Simulation summary

clean ($\bar{1}$11) face of HfO$_2$ in the monoclinic phase, F atom (bonded to Cl, and to Hf of the surface; F-Cl 1.93 Å, F-surface Hf 2.20 Å) of intact adsorbed ClF3, coverage 0.76 per nm²
functional: HSE06 ΔSCF on r²SCAN+rVV10 geometries
remark: its lab check passed, but had no case like this; at best metastable, as a reacted form is lower; less sure, as electrons probably drifted into a level that the hole pulls down
binding energy E$_b$ of the fluorine 1s level with respect to the vacuum level of the surface without adsorbates (calibrated to one measured line): 689.94 eV